{"formula": "Ga4RhLaSi2", "sg": "P4/mmm, no. 123", "xc": "PET-MAD-S 1.6 (machine-learned potential)", "mean atomic volume [Å^3/atom]": 18.0}
{"formula": "FeNaP", "sg": "P4/nmm, no. 129", "case": "at 1.5 GPa", "xc": "OFR2", "mean atomic volume [Å^3/atom]": 15.1}